First-principles data

At the PET-OMat-S (machine-learned potential) level, neutral V_Ga (site 4 of 4) in As8 Ga9 N1 in P31m (36-atom supercell, referenced to the pure elements) shows a formation energy E_f of 2.7 eV. According to r2SCAN+SOC, neutral Ti_Pt in Pt1 Si2 Ti2 in P4/mbm (30-atom supercell, referenced to the pure elements) has a formation energy E_f of 1.4 eV. According to hybrid DFT (HSE06), a neutral O vacancy in LiAlO2 in I41/amd (40-atom cell, from the pure elements) (remark: doubtful: it includes the strain energy of another functional's geometry) has a formation energy E_f of 7.1 eV. At the r2SCAN+SOC level, neutral In_i in In1 La14 Sn1 in P4/mmm (32-atom supercell, referenced to the pure elements) (remark: doubtful: it includes the strain energy of another functional's geometry) shows a formation energy E_f of -0.3 eV. According to PET-OMat-S (machine-learned potential), neutral Ge_Hf in Ge1 Hf2 Sb1 in P6_3/mmc (32-atom supercell, referenced to the pure elements) has a formation energy E_f of 2.7 eV. According to PET-OMat-S (machine-learned potential), neutral Zr_Y (site 2 of 3) in Sb6 Y5 Zr1 in C2/m (36-atom supercell, referenced to the pure elements) has a formation energy E_f of 1.4 eV. At the DFT (r2SCAN) level, neutral V_Nb in Ga3 Nb2 Pt1 in P6_3/mmc (36-atom supercell, referenced to the pure elements) shows a formation energy E_f of 2.8 eV. At the MACE-MPA-0+D3(BJ) (machine-learned potential) level, a neutral In vacancy (site 4 of 6) in In6P3AsSb2 in Pm (24-atom cell, from the pure elements) shows a formation energy E_f of 1.9 eV. According to PET-OMat-S+D3(BJ) (machine-learned potential), neutral V_S in Hf1 Pt4 S2 Se8 in P-3m1 (45-atom supercell, referenced to the pure elements) has a formation energy E_f of 2.0 eV. According to DFT (r2SCAN), a neutral Co-on-Al antisite (9-fold site) in CoAl5 in I4/mcm (24-atom cell, Co-rich) has a formation energy E_f of 0.4 eV. At the DFT (r2SCAN) level, neutral C_N (site 2 of 2) in C6 Hf7 N2 Ti1 in Cm (32-atom supercell, referenced to the pure elements) shows a formation energy E_f of 1.8 eV. According to DFT (r2SCAN), neutral Sr_Ca in Ca2 Si2 Sr1 Zn2 in R-3m (28-atom supercell, referenced to the pure elements) has a formation energy E_f of 0.0 eV. At the DFT-PBEsol level, neutral O_i in Hf1 Sr2 Te4 in Pbam (28-atom supercell, referenced to the pure elements) shows a formation energy E_f of -2.5 eV. According to hybrid DFT (HSE06), neutral V_Zr in Au1 Cu4 Zr1 in F-43m (24-atom supercell, referenced to the pure elements) (remark: doubtful: it includes the strain energy of another functional's geometry) has a formation energy E_f of 3.1 eV. According to DFT (r2SCAN), neutral V_O (4-fold site) in In2 O5 Ti1 in Cmcm (32-atom supercell, referenced to the pure elements) has a formation energy E_f of 4.1 eV. At the DFT-PBEsol level, neutral V_Al in half-Heusler LiAlSi (48-atom supercell, referenced to the pure elements) shows a formation energy E_f of 2.7 eV.